PW91 run on ordered Hf₀.₉Zr₀.₁ [P-6m2] finished: density of states within about 0.2 eV of the Fermi level = 0.744 states/eV per atom
PBEsol run on Co1 Fe2 Pt5 [P4/mmm], on the lattice of Fe2CoNi5 finished: mean distance to the nearest neighbour = 2.428 Å, mean distance from the Pt site to its 12 nearest neighbours = 2.469 Å
SevenNet-l3i5 (machine-learned potential) run on zinc metasilicate (ZnSiO₃) [Pbcm] finished: highest zone-centre vibration of the computed cell = 1140 cm⁻¹
PBEsol run on Al1 Ga5 P6 [C222], +2.4% biaxial strain in the (001) plane finished: mean electron effective mass = 0.31 m_e
r2SCAN+rVV10 run on As1 Bi1 F2 N2, two-dimensional crystal finished: electron affinity = 3.42 eV
LDA run on SnCdO2, sheet (remark: doubtful) finished: ionization energy = 5.06 eV
PET-OMat-S (machine-learned potential) run on titanium orthosilicate (TiSiO₄) [I4₁md], at 1.5 GPa finished: volume = 9.3 Å³/atom
PBEsol run on matlockite-type BaFBr [P4/nmm] (remark: without LO-TO splitting) finished: highest zone-center phonon frequency = 262 cm-1